formula & case & method & remark & H(298 K) − ΣH(free reactants, 298 K) [kJ mol⁻¹] \\
\hline
gas-phase encounter complex of Si(OCH$_3$)$_3$(CH$_2$CH$_2$CH$_3$) and Si(O)(OSiH$_3$)$_3$ leading to Si(OCH$_3$)$_3$(CH$_2$CHCH$_3$) and Si(OH)(OSiH$_3$)$_3$ & doublet; second reactant: a molecular model of a non-bridging oxygen, which is an Si-O radical; surface modeled: silica & PBE0-D3(BJ)//ωB97X-D3(BJ) & not checked against measurements & -41.9 \\